Crystal, System, Method, Remark, T_max of the ALD window (temperature scan from 50 to 400 °C) [°C]
thermal ALD Ni from the aminoalkoxide Ni(dmap)2 with subsequent H2O exposures on Ni(111), "doses: 10 Pa for 2 s then 100 Pa for 10 s, with 5 s purges, dmap: 1-dimethylamino-2-propoxide", a mean-field microkinetic model on r2SCAN+rVV10//rev-vdW-DF2 (worse than guessing on published processes), "this model missed its lab check; the model has no sink for the precursor's carbon, so any that stays limits growth; no sign that the precursor is stable", 400